Calculated properties

Crystal & Space group & System & Theory & Remark & Result \\
\hline
MAB phase AlMo$_2$B$_2$ & Cmmm, #65 & (010) surface plane & PET-MAD, on structures that it relaxed and DFT didn't & on (010), nearest to Al and Mo & energy barrier for dissociating gaseous N$_2$ on the surface from a machine learning force field (MLFF), with structures optimised by the same model 0.62 eV \\
Be$_2$Cu$_2$Rh & P2/m, #10 & (001) surface plane & PET-MAD (on structures that it relaxed, not DFT) & - & energy barrier for dissociating gaseous N$_2$ on the surface from a machine learning force field (MLFF), with structures optimised by the same model 1.13 eV; ΔE‡(N$_2$* dissociation, MLIP//MLIP) 1.39 eV \\
RuZrSi & Pnma, #62 & (101) surface plane & PET-MAD, on structures that it relaxed and DFT didn't & on (101), with the saddle 0.03 eV below the gas & energy barrier for dissociating gaseous N$_2$ on the surface from a machine learning force field (MLFF), with structures optimised by the same model 0.00 eV \\
LaCuGa & Pnma & (101) surface & PET-MAD, on structures that it relaxed and DFT didn't & on (101), nearest to Cu & energy barrier for dissociating gaseous N$_2$ on the surface from a machine learning force field (MLFF), with structures optimised by the same model 0.51 eV; ΔE‡(N$_2$* dissociation, MLIP//MLIP) 1.12 eV; MLIP transition-state energy for N$_2$ dissociation on MLIP-relaxed structures 0.51 eV; MLIP energy of adjacent coadsorbed N$_2$ fragments (MLIP-relaxed structures) -0.89 eV \\
OsThSi & Pnma, #62 & (101) surface plane & PET-MAD, on structures that it relaxed and DFT didn't & on (101), with the saddle 0.30 eV below the gas & energy barrier for dissociating gaseous N$_2$ on the surface from a machine learning force field (MLFF), with structures optimised by the same model 0.00 eV \\
RhThAs & P6$_3$/mmc, #194 & (11-20) surface plane & PET-MAD, on structures that it relaxed and DFT didn't & on (11−20), nearest to As and Rh & energy barrier for dissociating gaseous N$_2$ on the surface from a machine learning force field (MLFF), with structures optimised by the same model 1.01 eV; ΔE‡(N$_2$* dissociation, MLIP//MLIP) 1.63 eV; MLIP transition-state energy for N$_2$ dissociation on MLIP-relaxed structures 1.01 eV; MLIP energy of adjacent coadsorbed N$_2$ fragments (MLIP-relaxed structures) 0.07 eV \\